DFT results

Ge2Sc2Se2Te3(010) surface (Cm), 5.7 Å thin film / DFT (PBEsol) / electron affinity: 3.7 eV
AgBiPCl (R3m) / r²SCAN+D3(BJ) / calculated smallest direct gap: 1.535 eV